At the DFT (r2SCAN) level, KAl2TaO6 in No. 12 shows a net spin moment of 0.00 μ_B/atom. At the DFT (r2SCAN) level, a CuNiO2(10-1) slab in No. 12 shows an IP of 4.96 eV. According to DFT (r2SCAN), InMo3F12 in R-3 has a density of 4.60 g/cc, an E_compound − E_competing phases of 4 meV atom⁻¹ and an E_coh of 4.49 eV/atom. According to r2SCAN+rVV10, Pd5Te3 in No. 20 has a density of 9.13 g/cc, an E_compound − E_competing phases of 98 meV atom⁻¹, an E_coh of 3.99 eV/atom and a DOS(EF) of 0.42 per eV per atom. At the DFT (r2SCAN) level, Sr4CuO5 in No. 63 shows a net spin moment of 0.00 μ_B/atom. At the DFT (r2SCAN) level, Mg3Mo in No. 63 shows a density of 3.70 g/cc, an E_compound − E_competing phases of 257 meV atom⁻¹, an E_coh of 2.43 eV/atom and a DOS(EF) of 0.32 per eV per atom. At the DFT (r2SCAN) level, Nb15Fe16Sb16 in I-43m shows a shear modulus of 80 GPa and a Young's modulus of 207 GPa. According to r2SCAN+rVV10, TaNF2 in Imma has a density of 8.18 g/cc, an E_compound − E_competing phases of 74 meV atom⁻¹ and an E_coh of 6.27 eV/atom. According to r2SCAN+U, CuMnInO3 in R3m has a highest magnetic moment on any atom of 3.97 μ_B, a Js of 0.00 T and an energetic preference for ferromagnetism over the lowest-lying alternative ordering of -108 meV per magnetic atom. According to DFT (r2SCAN), Cs2Ag4CdFe6F26 in C2/m (remark: the magnetic order is undecided) has a highest magnetic moment on any atom of 3.94 μ_B, a Js of 0.00 T and an energetic preference for ferromagnetism over the lowest-lying alternative ordering of -78 meV per magnetic atom. According to DFT (r2SCAN), Ga2Ti7O6 in No. 12 has a shear modulus of 103 GPa and a Young's modulus of 259 GPa. According to r2SCAN+rVV10, an Y2MgSe4(10-1) slab in No. 12 has a surface energy γ of 0.62 J m⁻². According to r2SCAN+rVV10, NbCo3P2 in No. 59 has a ΔEf of -0.71 eV/atom. At the r2SCAN+rVV10 level, IrWO5 in Pmmm shows a density of 8.92 g/cc, an E_compound − E_competing phases of 288 meV atom⁻¹, an E_coh of 5.79 eV/atom and a DOS(EF) of 0.33 per eV per atom. According to r2SCAN+rVV10, FeIn2Se3S in R3m (remark: the magnetic order is undecided) has a highest magnetic moment on any atom of 3.46 μ_B and a Js of 0.00 T. According to r2SCAN+rVV10, the (101) surface of YZr2NbFe8 in P-4m2 has a surface energy γ of 2.53 J m⁻². At the DFT (r2SCAN) level, LaHf4Mo2 in No. 143 shows a cell volume per atom of 22.1 Å^3/atom. At the DFT (r2SCAN) level, AlB2O4(OH) in P21/c shows a shear modulus of 137 GPa and a Young's modulus of 330 GPa. According to DFT (PBEsol), AlNb2O6 in No. 136 has a highest magnetic moment on any atom of 0.19 μ_B, a Js of 0.00 T and an energetic preference for ferromagnetism over the lowest-lying alternative ordering of -13 meV per magnetic atom. According to r2SCAN+U, CrV2O6 in No. 7 has an incompressibility of 173 GPa. At the DFT (r2SCAN) level, ordered Cd0.2Zn0.8O in No. 4 shows a net spin moment of 0.00 μ_B/atom. According to r2SCAN+U+rVV10, TiO2(N2O4) in No. 2 has a density of 2.53 g/cc and an E_compound − E_competing phases of 52 meV atom⁻¹. At the DFT (r2SCAN) level, Cs3MgInSn3 in P21/m (no spin) shows a density of 3.98 g/cc and an E_coh of 2.31 eV/atom. According to r2SCAN+U, Cr2GeO5 in No. 9 has a ΔEf of -2.16 eV/atom.